DFT results

[LAK on r2SCAN geometries] a-InGaZnO (In:Ga:Zn = 1:1:4), Zn atom (with a share of the trapped electrons; neighbours O at 2.04, 2.07 and 2.11 Å; nearest metal Zn at 2.67 Å; 1.57 Å from the defect) at an O vacancy with one H 3.4 Å away (charge -1; as H on metal; the missing O was bonded to 1 Ga and 2 Zn; the metals nearest to the vacant site are Zn at 1.6 Å, Zn at 1.7 Å, Zn at 2.1 Å, Zn at 2.2 Å and Zn at 3.3 Å) (remark: such values missed their lab check; a learned potential made the glass; it may ionize in a larger cell; metals trap two of the electrons, and in HSE06 such forms are almost never as stable as charge +1; includes a lasting rearrangement of the glass): C_Q (e²qQ/h) of ⁶⁷Zn = -12.7 MHz, η_Q = 0.75
[HSE06 on r2SCAN geometries] amorphous In-Zn oxide (In:Zn = 2:1), Zn atom (bonded to 5 O; to 4 O without the defect; 2.64 Å from the defect) at interstitial H (charge -1; as a hydroxyl; nearest metals Zn at 2.4 Å, In at 2.5 Å, Zn at 2.6 Å, In at 2.8 Å and In at 3.1 Å) (remark: such values missed their lab check; a learned potential made the glass; metals trap two of the electrons, and in HSE06 such forms are almost never as stable as charge +1; includes a lasting rearrangement of the glass): C_Q (e²qQ/h) of ⁶⁷Zn = 22.4 MHz
[LAK on r2SCAN geometries] amorphous In-Zn oxide (In:Zn = 1:5), Zn atom (bonded to 4 O; 2.63 Å from the defect) at an O vacancy with one H 3.5 Å away (charge -1; as H on metal; the missing O was bonded to 1 In and 3 Zn; the metals nearest to the vacant site are In at 1.6 Å, Zn at 1.9 Å, Zn at 2.6 Å, Zn at 2.6 Å and Zn at 3.0 Å) (remark: such values missed their lab check; a learned potential made the glass; metals trap two of the electrons, and in HSE06 such forms are almost never as stable as charge +1; includes a lasting rearrangement of the glass): C_Q (e²qQ/h) of ⁶⁷Zn = 23.9 MHz
[HSE06 on r2SCAN geometries] amorphous gallium-zinc oxide (1:2 Ga:Zn), Zn atom (bonded to 4 O; 3.45 Å from the defect) at interstitial H (charge +1; as a hydroxyl; nearest metals Zn at 2.4 Å, Zn at 2.4 Å, Zn at 2.4 Å, Ga at 2.6 Å and Zn at 2.8 Å) (remark: such values missed their lab check; a learned potential made the glass; includes a lasting rearrangement of the glass; the sign means little, as η is near 1): C_Q (e²qQ/h) of ⁶⁷Zn = -11.3 MHz
[DFT (r2SCAN)] amorphous indium-zinc oxide (1:2 In:Zn), Zn atom (bonded to 5 O at 1.95 to 2.45 Å), undefected host, quenched structure no. 6 (remark: such values missed their lab check; a learned potential made the glass): C_Q (e²qQ/h) of ⁶⁷Zn = -22.3 MHz, η_Q = 0.28
[HSE06 on r2SCAN geometries] a-InGaZnO (In:Ga:Zn = 3:2:1), Zn atom (bonded to 4 O at 1.89 to 2.05 Å), undefected host, quenched structure no. 8 (remark: such values missed their lab check; a learned potential made the glass): C_Q (e²qQ/h) of ⁶⁷Zn = -24.0 MHz
[DFT (r2SCAN)] amorphous Ga-Zn oxide (Ga:Zn = 2:1), Zn atom (neighbours O at 2.01, 2.07 and 2.21 Å; H at 1.63 and 1.79 Å; nearest metal Ga at 2.95 Å; 1.63 Å from the defect) at an O vacancy holding two H (charge 0; as two H on metals; the missing O was bonded to 2 Ga and 2 Zn; nearest metals Zn at 1.7 Å, Ga at 2.0 Å, Ga at 2.2 Å, Zn at 2.4 Å and Zn at 3.5 Å) (remark: such values missed their lab check; a learned potential made the glass): C_Q (e²qQ/h) of ⁶⁷Zn = 8.0 MHz, η_Q = 0.60
[HSE06 on r2SCAN geometries] amorphous gallium-zinc oxide (1:1 Ga:Zn), Zn atom (with a share of the trapped electrons; neighbours O at 2.03, 2.09 and 2.36 Å; nearest metal Zn at 2.40 Å; 2.82 Å from the defect) at an O vacancy holding one H (charge -1; as H on metal; the missing O was bonded to 2 Ga and 2 Zn; nearest metals Ga at 1.7 Å, Zn at 2.1 Å, Ga at 2.3 Å, Zn at 2.4 Å and Zn at 2.8 Å) (remark: such values missed their lab check; a learned potential made the glass; it may ionize in a larger cell; metals trap two of the electrons): C_Q (e²qQ/h) of ⁶⁷Zn = 38.9 MHz, η_Q = 0.36
[HSE06 on r2SCAN geometries] amorphous gallium-zinc oxide (1:5 Ga:Zn), Zn atom (with a share of the trapped electrons; neighbours O at 1.96, 1.98 and 2.23 Å; nearest metal Zn at 2.42 Å; 2.22 Å from the defect) at interstitial H (charge -1; as a hydroxyl; nearest metals Zn at 2.2 Å, Zn at 2.3 Å, Zn at 2.3 Å, Zn at 2.4 Å and Zn at 2.5 Å) (remark: such values missed their lab check; a learned potential made the glass; it may ionize in a larger cell; metals trap two of the electrons, and in HSE06 such forms are almost never as stable as charge +1): C_Q (e²qQ/h) of ⁶⁷Zn = 26.9 MHz, η_Q = 0.82
[LAK on r2SCAN geometries] a-InGaZnO (In:Ga:Zn = 2:1:3), Zn atom (bonded to 4 O; 3.89 Å from the defect) at an O vacancy (charge +2; the missing O was bonded to 2 In and 1 Zn; nearest metals Zn at 2.3 Å, In at 2.3 Å, In at 2.8 Å, In at 3.1 Å and In at 3.2 Å) (remark: such values missed their lab check; a learned potential made the glass): C_Q (e²qQ/h) of ⁶⁷Zn = 9.9 MHz
[DFT (r2SCAN)] amorphous indium-zinc oxide (1:3 In:Zn), Zn atom (bonded to 4 O; 2.90 Å from the defect) at an O vacancy with one H 3.5 Å away (charge -1; as H on metal; the missing O was bonded to 1 In and 3 Zn; the metals nearest to the vacant site are Zn at 1.5 Å, Zn at 2.0 Å, Zn at 2.1 Å, In at 2.1 Å and In at 3.5 Å) (remark: such values missed their lab check; a learned potential made the glass; it may ionize in a larger cell; metals trap two of the electrons, and in HSE06 such forms are almost never as stable as charge +1): C_Q (e²qQ/h) of ⁶⁷Zn = 17.1 MHz, η_Q = 0.67
[DFT (r2SCAN)] a-InGaZnO (In:Ga:Zn = 1:3:6), Zn atom (bonded to 4 O; 3.54 Å from the defect) at an O vacancy (charge +2; the missing O was bonded to 1 In and 3 Zn; nearest metals Zn at 2.2 Å, Zn at 2.2 Å, Zn at 2.3 Å, In at 2.4 Å and Zn at 3.0 Å) (remark: such values missed their lab check; a learned potential made the glass; includes a lasting rearrangement of the glass): C_Q (e²qQ/h) of ⁶⁷Zn = 13.7 MHz, η_Q = 0.42
[HSE06 on r2SCAN geometries] a-InGaZnO (In:Ga:Zn = 1:2:1), Zn atom (bonded to 4 O at 1.94 to 2.03 Å), undefected host, quenched structure no. 5 (remark: such values missed their lab check; a learned potential made the glass): C_Q (e²qQ/h) of ⁶⁷Zn = 16.8 MHz
[LAK on r2SCAN geometries] amorphous indium-zinc oxide (1:1 In:Zn), Zn atom (bonded to 5 O; 2.56 Å from the defect) at interstitial H (charge +1; as a hydroxyl; nearest metals Zn at 2.3 Å, Zn at 2.3 Å, Zn at 2.6 Å, In at 2.6 Å and In at 2.8 Å) (remark: such values missed their lab check; a learned potential made the glass): C_Q (e²qQ/h) of ⁶⁷Zn = 24.2 MHz
[HSE06 on r2SCAN geometries] amorphous In-Ga-Zn oxide (In:Ga:Zn = 5:1:6), Zn atom (bonded to 4 O; 2.35 Å from the defect) at interstitial H (charge -1; as a hydroxyl; nearest metals Zn at 2.3 Å, Zn at 2.4 Å, Zn at 2.5 Å, In at 2.9 Å and Zn at 2.9 Å) (remark: such values missed their lab check; a learned potential made the glass; it may ionize in a larger cell; metals trap two of the electrons, and in HSE06 such forms are almost never as stable as charge +1; includes a lasting rearrangement of the glass): C_Q (e²qQ/h) of ⁶⁷Zn = 29.4 MHz
[LAK on r2SCAN geometries] a-InGaZnO (In:Ga:Zn = 2:1:2), Zn atom (bonded to 4 O; 2.53 Å from the defect) at two interstitial H from a split H2 (charge 0; as one H on metal and a hydroxyl; the metals nearest to either H are In at 1.9 Å, Zn at 2.4 Å, Zn at 2.4 Å, Zn at 2.5 Å and Zn at 2.5 Å) (remark: such values missed their lab check; a learned potential made the glass): C_Q (e²qQ/h) of ⁶⁷Zn = 21.8 MHz
[HSE06 on r2SCAN geometries] a-InGaZnO (In:Ga:Zn = 1:1:2), Zn atom (bonded to 4 O at 1.89 to 2.06 Å), undefected host, quenched structure no. 8 (remark: such values missed their lab check; a learned potential made the glass): C_Q (e²qQ/h) of ⁶⁷Zn = 27.1 MHz